Calculated properties

## Ta<sub>2</sub>W<sub>5</sub> (space group No. 166)
DFT-r2SCAN results
ratio of the second-greatest to the greatest of the three principal plasma energies: 1
share of sunlight that a flat surface absorbs: 37 %
transmittance of daylight through a film 200 nm thick: 0.00 %
plasmonic quality −ε1/ε2 at 555 nm: 0.00
reflectance at 555 nm: 56 %
contrast of the reflectance between polarisations at 555 nm: 1 points

## MgBeTe<sub>2</sub> (space group No. 122)
Boltzmann equation in r2SCAN results
share of the lattice thermal conductivity that is tunnelling between modes at 300 K by the Boltzmann equation in r2SCAN: 0.71 %
ratio of the best direction's lattice thermal conductivity to the worst's at 300 K by the Boltzmann equation in r2SCAN: 1.14
lattice thermal conductivity in r2SCAN at 300 K in the worst direction: 14.6 W/(m K)
mean width of the phonons, as a share of their frequency, at 300 K by the Boltzmann equation in r2SCAN: 0.50 %
mean lattice thermal conductivity at 300 K by the Boltzmann equation in r2SCAN: 16.02 W/(m K)

## SrB<sub>2</sub>S<sub>4</sub> (space group No. 14)
DFT-r2SCAN results
bulk modulus: 51 GPa

## CrMnSi<sub>2</sub> (space group No. 4), gap: HSE06, wavelength: 365, period: 100, width: 30, height: 150
an index that was given by hand results
remark: with an index that was given by hand
wire-grid extinction ratio at 365 nm: 27.8 dB
wire-grid transmittance at 365 nm: 67 %
film's refractive index n at 365 nm: 2.09
film's extinction coefficient k at 365 nm: 2.90

## Sr<sub>3</sub>SbBr<sub>3</sub> (space group No. 221)
DFT-HSE06 results
calculated least direct gap: 2.24 eV

## Ca<sub>9</sub>Ge<sub>3</sub>O<sub>2</sub> (space group No. 164)
DFT-r2SCAN results
formation energy: -1.34 eV/atom

## SrHf<sub>4</sub>N<sub>6</sub> (space group No. 63)
r2SCAN+rVV10 results
volume: 12.9 Å³/atom

## GaAl4Sb5 (space group Imm2)
r2SCAN+rVV10 results
lattice thermal conductivity along a at 300 K by the Boltzmann equation in r2SCAN: 41.83 W/(m K)
lattice thermal conductivity along b at 300 K by the Boltzmann equation in r2SCAN: 32.62 W/(m K)
lattice thermal conductivity along c at 300 K by the Boltzmann equation in r2SCAN: 36.63 W/(m K)
free path beyond which half of the heat is carried at 300 K by the Boltzmann equation in r2SCAN: 757.1 nm
mean lattice thermal conductivity with one isotope of each element at 300 K by the Boltzmann equation in r2SCAN: 37.75 W/(m K)
share of the heat-carrying phonons' scattering that is by four-phonon collisions in r2SCAN with dispersion forces at 300 K: 16.5 %

## HoAu<sub>3</sub>Ga<sub>7</sub> (space group No. 167)
r2SCAN+rVV10 results
density: 10.53 g/cm³
energy above competing phases: -16 meV/atom
states at Fermi level: 0.19 per eV per atom

## BaGa<sub>2</sub>SiSe<sub>6</sub> (space group No. 1)
HSE06, on the structure from r2SCANh results
electronic permittivity in HSE06: 5.86

## CdGa<sub>4</sub>As<sub>4</sub>S (space group No. 160)
r2SCAN+rVV10 results
volume: 22.9 Å³/atom

## GeSb<sub>2</sub>Te<sub>4</sub> (space group No. 160)
DFT-r2SCAN results
electron-phonon coupling λ with 0.05 holes per atom in r2SCAN: 0.315
logarithmic mean energy of the phonons that couple with 0.05 holes per atom in r2SCAN: 8.1 meV
superconducting temperature by anisotropic theory with 0.05 holes per atom in r2SCAN: 0.0 K
superconducting temperature with 0.05 holes per atom in r2SCAN: 0.0 K

## SnTe<sub>3</sub> (space group No. 123)
r2SCAN+rVV10 results
density: 6.55 g/cm³
energy above competing phases: 60 meV/atom
cohesive energy: 2.83 eV/atom
states at Fermi level: 0.44 per eV per atom

## (112)-oriented AgZnGaTe<sub>3</sub> surface (space group No. 8)
r2SCAN+rVV10 results
surface energy: 0.41 J/m2

## (0001)-oriented Pt<sub>3</sub>GaB surface (space group No. 155)
DFT-r2SCAN results
surface energy: 1.14 J/m2

## Hf<sub>5</sub>Sn<sub>3</sub> (space group No. 193)
DFT-r2SCAN results
shear modulus: 54 GPa
Young's modulus: 141 GPa